compound, symmetry, system, functional, remark, result
BaTeSe₂, "C2/c, No. 15", "neutral vacancy on the selenium sublattice (V(Se)), 32-atom supercell, referenced to the pure elements", HSE06 hybrid DFT, doubtful: it includes the strain energy of another functional's geometry, formation enthalpy 0.63 eV
Cu2ZnO3, Pmmn, "(100) surface, 3.9 Å film", r2SCAN meta-GGA, -, valence band maximum below the vacuum level 5.58 eV
A15 AuV₃, -, "rhodium atom occupying a vanadium lattice site (Rh(V)), 1 out of 24", r2SCAN+SOC, -, substitutional energy -0.52 eV
ordered Hf₀.₅Ti₁.₅P (100), "I4mm, No. 107", slab thickness = 7.2 Å, SevenNet-0 (machine-learned potential), -, surface formation energy 1.71 J/m^2